compound; symmetry; system; theory; remark; surface energy [J/m2]; experiment
aluminum vanadium oxide (Al3VO7); R3m; (01-11) face; r2SCAN meta-GGA; may be polar; 1.41; -
lutetium copper oxide (LuCuO3); P6122; (10-10) face; r²SCAN+U; -; 0.98; -
sodium manganese aluminum oxide (NaMn3AlO8); R-3m; (0001) face; r2SCAN meta-GGA; -; 0.32; -
(011)-oriented FeSi2P3 surface; Imm2; -; GGA-PBEsol; -; 0.60; -
MgTe; Pm-3n; (110) surface; r²SCAN+rVV10; -; 0.28; -
Ti2Sn; P63/mmc; (0001) surface; r2SCAN meta-GGA; -; 1.63; -
RbLi(NO3)2; P-421m; (100) surface; r2SCAN meta-GGA; -; 0.06; -
Cs2SiSb2; Ibam; (010) surface; r2SCAN meta-GGA; -; 0.12; -
vanadium cobalt nickel silicide (V3CoNi2Si3); Pnma; (120) face; r2SCAN meta-GGA; -; 2.45; -
copper zinc gallium sulfide (CuZnGaS3); C222; (001) face; r2SCAN meta-GGA; -; 0.62; -
thorium silver arsenide (Th4AgAs3); Pm-3m; (100) face; r²SCAN+rVV10; -; 1.07; -
wurtzite LiF; P63mc; (10-13) surface; r2SCAN meta-GGA; -; 0.77; LiF (phase not stated): surface energy 0.34 J/m² (78 K)
(01-12)-oriented ScBePS surface; P3m1; -; r²SCAN+rVV10; -; 0.84; -
ruthenium rhenium oxide (RuRe2O6); Pbcn; (101) face; r2SCAN meta-GGA; -; 1.75; -
bismuth titanium osmium oxide (BiTiOsO6); Pna21; (010) face; r2SCAN meta-GGA; -; 0.95; -
magnesium niobium nitride (Mg2NbN3); Cmcm; (312) face; r2SCAN meta-GGA; -; 1.47; -
scandium manganese silicide (ScMnSi); P-62m; (30-31) face; r2SCAN meta-GGA; -; 1.80; -
(101)-oriented PON surface; I212121; -; r2SCAN meta-GGA; -; 1.27; -
Mn-Pd-Pt compound Mn5PdPt4; C2/m; (11-1) face; r2SCAN meta-GGA; -; 2.00; -
hafnium iron phosphide (HfFeP); Pnma; (101) face, without spin polarization; GGA-PBEsol; -; 2.42; -
indium tin antimonide (InSn3Sb); R3m; (01-12) face; r²SCAN+rVV10; -; 0.75; -
copper tantalum iridium sulfide (Cu2TaIr3S8); I-42m; (001) face; r2SCAN meta-GGA; -; 0.85; -
Sc-Mn-Co compound Sc2MnCo3; P63/mmc; (0001) face; r²SCAN+rVV10; -; 2.13; -
mercury nickel oxide (HgNi3O4); P-3m1; (01-12) face; r²SCAN+U; -; 0.77; -
Nd3Tb3CrBiTe; P-6; (12-30) surface; GGA-PBEsol; -; 0.91; -
Co-Zn-Sn compound CoZn2Sn; P42/mnm; (212) face, without spin polarization; r²SCAN+rVV10; -; 1.34; -
KNbSe2; R3m; (10-11) surface; r²SCAN+rVV10; may be polar; 0.79; -
chromium technetium manganese hydride (Cr4TcMn5H10); P4/m; (001) face; r2SCAN meta-GGA; -; 1.20; -
(110)-oriented ordered Mg0.5Cd0.5As4 surface; P-1; -; r²SCAN+rVV10; -; 0.68; -
(110)-oriented NaBaTaReO6 surface; F-43m; -; r2SCAN meta-GGA; -; 1.51; -
(11-28)-oriented ordered Sr0.5Ca0.5AuAs surface; P-6m2; -; r²SCAN+rVV10; -; 0.88; -
Hf-Co-Pd-In compound Hf3Co4Pd2In3; I4/mmm; (101) face; r2SCAN meta-GGA; -; 1.99; -